According to HSE06+D3(BJ), PtSn₂NbSe₈ in P2/m has a calculated bandgap energy of 0.0 eV.
According to DFT (PBEsol), a (1 0 0) slab of Fe₂ErB₂ in I4/mmm (d_slab = 3.6 Å) has a calculated bandgap energy of 0.0 eV.